First-principles data

PBEsol on HSE06 geometries gives the Hᵢ–Zn_Sn center in rutile tin(IV) oxide (space group P4₂/mnm) (charge 0, spin 1/2, about C1 symmetry, nucleus: Zn with 4 O at 1.95 to 2.18 Å, part of the defect, 2.35 Å from the atom with the most spin) (remark: the isotropic part lacks core polarization) a ⁶⁷Zn isotropic hyperfine interaction A_iso of -5.33 MHz and a ⁶⁷Zn dipolar hyperfine coupling T (A∥ = a_iso + 2T) of 0.10 MHz.
optB88-vdW//rev-vdW-DF2 predicts that RuCl₄ on H/Ru(0001) at an H precoverage of 11.8 atoms/nm² (in-plane cell area 1.02 nm²) (remark: the same calculation in rev-vdW-DF2 missed its lab check on clean surfaces) has an energy of adsorption (negative = exothermic) of -3.91 eV.
r2SCAN gives B-on-Si substitution at the coincidence heterointerface of Pnma NiSi(010) and WC-prototype TaN(0001) with Ta termination (1.42 nm² of interface per solute atom, surface cell ratio 5:19, relative rotation 7.4°, residual TaN strain 3.5% / -3%) (remark: not checked against measurements; an idealized interface, with no sites tried inside the TaN; the solute relaxes over 1 Å off that site) an E_seg at the most stable segregation site, relative to a substitutional site in bulk NiSi (negative if bound) of -0.83 eV.
rev-vdW-DF2 gives substitutional P at the Si site 0.4 Å below the Sc-terminated ScSi(010) surface (lattice constants c < a < b) (remark: this method missed its lab check on pure metals; reference state: run without spin, though it may be magnetic) a segregation energy E_seg with respect to the same type of site at a depth of 5.4 Å (negative if this site is favoured) of 0.10 eV.